First-principles data

## amorphous In-Ga-Zn oxide (In:Ga:Zn = 2:1:1), O vacancy (charge +1; the missing O was bonded to 3 In and 1 Ga; nearest metals In at 1.9 Å, Ga at 2.2 Å, In at 2.7 Å, In at 3.4 Å and In at 3.6 Å)
HSE06 results
remark: not checked against measurements; a learned potential made the glass
energy relative to the average of the two neighboring charge states (positive if this form is never stable): 1.01 eV

## low-density a-InGaZnO4 (ρ = 5.53 g/cm³), O vacancy holding two H (charge +1; as two H on metals; the missing O was bonded to 1 Ga and 2 Zn; nearest metals Zn at 1.8 Å, Ga at 2.2 Å, Zn at 2.5 Å, Zn at 3.3 Å and Ga at 3.7 Å)
HSE06 results
remark: not checked against measurements; a learned potential made the glass; the structure isn't a minimum in HSE06
energy relative to the average of the two neighboring charge states (positive if this form is never stable): 2.49 eV

## amorphous In-Ga-Zn oxide (In:Ga:Zn = 1:3:6), O vacancy (charge +1; the missing O was bonded to 2 Ga and 1 Zn; nearest metals Ga at 1.5 Å, Ga at 1.6 Å, Zn at 3.0 Å, Zn at 3.1 Å and Zn at 3.5 Å)
HSE06 results
remark: not checked against measurements; a learned potential made the glass
energy relative to the average of the two neighboring charge states (positive if this form is never stable): 0.94 eV

## gallium zinc oxide (amorphous, 1 Ga per 5 Zn), O vacancy holding one H (charge 0; as H on metal; the missing O was bonded to 4 Zn; nearest metals Zn at 1.9 Å, Zn at 1.9 Å, Zn at 1.9 Å, Zn at 2.7 Å and Zn at 2.9 Å)
HSE06 results
remark: not checked against measurements; a learned potential made the glass; it may ionize in a larger cell
energy relative to the average of the two neighboring charge states (positive if this form is never stable): 0.46 eV

## gallium zinc oxide (amorphous, 2 Ga per 1 Zn), O vacancy (charge +1; the missing O was bonded to 3 Ga; nearest metals Ga at 1.8 Å, Ga at 1.8 Å, Ga at 2.6 Å, Ga at 3.5 Å and Ga at 3.5 Å)
HSE06 results
remark: not checked against measurements; a learned potential made the glass
energy relative to the average of the two neighboring charge states (positive if this form is never stable): 1.01 eV

## am-Ga2O3, O vacancy holding one H (charge 0; as H on metal; the missing O was bonded to 3 Ga; nearest metals Ga at 1.7 Å, Ga at 1.9 Å, Ga at 2.5 Å, Ga at 3.3 Å and Ga at 3.3 Å)
HSE06 results
remark: not checked against measurements; a learned potential made the glass
energy relative to the average of the two neighboring charge states (positive if this form is never stable): 0.65 eV

## In-Ga-Zn oxide (amorphous, 1:3:2 metal atomic ratio), O vacancy (charge +1; the missing O was bonded to 1 In, 1 Ga and 2 Zn; nearest metals Ga at 1.6 Å, Zn at 1.8 Å, In at 2.6 Å, Zn at 2.8 Å and Ga at 3.4 Å)
HSE06 results
remark: not checked against measurements; a learned potential made the glass
energy relative to the average of the two neighboring charge states (positive if this form is never stable): 0.95 eV

## In-Ga-Zn oxide (amorphous, 2:3:1 metal atomic ratio), O vacancy (charge +1; the missing O was bonded to 2 In and 2 Ga; nearest metals Ga at 1.9 Å, In at 2.3 Å, Ga at 2.5 Å, In at 2.8 Å and In at 3.6 Å)
HSE06 results
remark: not checked against measurements; a learned potential made the glass; it may ionize in a larger cell
energy relative to the average of the two neighboring charge states (positive if this form is never stable): 0.05 eV

## gallium zinc oxide (amorphous, 1 Ga per 2 Zn), O vacancy (charge +1; the missing O was bonded to 2 Ga and 1 Zn; nearest metals Ga at 1.7 Å, Ga at 1.7 Å, Zn at 2.2 Å, Zn at 2.7 Å and Zn at 3.6 Å)
HSE06 results
remark: not checked against measurements; a learned potential made the glass
energy relative to the average of the two neighboring charge states (positive if this form is never stable): 1.78 eV

## In-Ga-Zn oxide (amorphous, 1:1:2 metal atomic ratio), O vacancy (charge +1; the missing O was bonded to 2 Ga and 1 Zn; nearest metals Ga at 1.5 Å, Ga at 1.8 Å, Zn at 2.0 Å, In at 3.2 Å and Zn at 3.2 Å)
HSE06 results
remark: not checked against measurements; a learned potential made the glass; the structure isn't a minimum in HSE06
energy relative to the average of the two neighboring charge states (positive if this form is never stable): 1.23 eV

## In-Ga-Zn oxide (amorphous, 5:1:6 metal atomic ratio), O vacancy (charge +1; the missing O was bonded to 1 In and 3 Zn; nearest metals Zn at 1.8 Å, In at 2.0 Å, Zn at 2.5 Å, Zn at 2.8 Å and Zn at 3.7 Å)
HSE06 results
remark: not checked against measurements; a learned potential made the glass; it may ionize in a larger cell
energy relative to the average of the two neighboring charge states (positive if this form is never stable): 1.54 eV

## gallium zinc oxide (amorphous, 1 Ga per 1 Zn), O vacancy (charge +1; the missing O was bonded to 1 Ga and 3 Zn; nearest metals Zn at 1.9 Å, Zn at 1.9 Å, Ga at 2.0 Å, Zn at 2.1 Å and Zn at 3.7 Å)
HSE06 results
remark: not checked against measurements; a learned potential made the glass
energy relative to the average of the two neighboring charge states (positive if this form is never stable): 0.19 eV

## indium gallium oxide (amorphous, 1 In per 1 Ga), O vacancy (charge +1; the missing O was bonded to 3 In; nearest metals In at 2.0 Å, In at 2.1 Å, In at 2.5 Å, Ga at 3.4 Å and In at 3.4 Å)
HSE06 results
remark: not checked against measurements; a learned potential made the glass
energy relative to the average of the two neighboring charge states (positive if this form is never stable): 1.13 eV

## amorphous In-Zn oxide (In:Zn = 1:5), O vacancy (charge +1; the missing O was bonded to 2 In and 2 Zn; nearest metals In at 2.0 Å, Zn at 2.1 Å, In at 2.5 Å, Zn at 2.6 Å and Zn at 3.4 Å)
HSE06 results
remark: not checked against measurements; a learned potential made the glass; it may ionize in a larger cell
energy relative to the average of the two neighboring charge states (positive if this form is never stable): 0.46 eV

## In-Ga-Zn oxide (amorphous, 1:1:4 metal atomic ratio), O vacancy (charge +1; the missing O was bonded to 4 Zn; nearest metals Zn at 1.8 Å, Zn at 1.9 Å, Zn at 2.0 Å, Zn at 3.0 Å and Zn at 3.3 Å)
HSE06 results
remark: not checked against measurements; a learned potential made the glass; it may ionize in a larger cell
energy relative to the average of the two neighboring charge states (positive if this form is never stable): 0.21 eV

## In-Ga-Zn oxide (amorphous, 4:2:3 metal atomic ratio), O vacancy (charge +1; the missing O was bonded to 3 In; nearest metals In at 2.1 Å, In at 2.1 Å, In at 2.5 Å, Zn at 2.9 Å and In at 3.3 Å)
HSE06 results
remark: not checked against measurements; a learned potential made the glass; it may ionize in a larger cell
energy relative to the average of the two neighboring charge states (positive if this form is never stable): 0.94 eV